DFT results

| formula | case | functional | remark | E_TS relative to the gas-phase reactant [eV] |
|---|---|---|---|---|
| the reaction (CH3)2NNH2* → N(CH3)2* + NH2* on Ru(0001) precovered with 1.9 (EtCp) per nm² | 1.59 nm² cell | RPBE//rev-vdW-DF2 | any barrier to entering the layer is left out | 0.77 |